| compound | symmetry | case | functional | remark | result |
|---|---|---|---|---|---|
| Fe2PdNi2 | P4/mbm | - | MACE-MPA-0 (machine-learned potential) | - | arithmetic mean of the Voigt and Reuss shear moduli 67.27 GPa; VRH Young's modulus 177.6 GPa; elastic constant C11 229.8 GPa; elastic constant C12 133.8 GPa; elastic constant C13 119.8 GPa; elastic constant C33 273.1 GPa |
| Ti3FeIr2 | No. 123 | - | PBEsol | - | DOS near E_F (about ±0.4 eV) 0.826 states/eV per atom |
| WMoS2Te2 | - | neutral missing sulfur atom (next to 2 Mo and 1 W) in a sheet, supercell size: 36 atoms | HSE06 | doubtful | E_vac − E_CBM 3.3 eV |
| V | Im-3m | (111) surface, 7.7 Å film | r2SCAN+D3(BJ) | - | DOS near E_F (about ±0.2 eV) 1.476 states/eV per atom |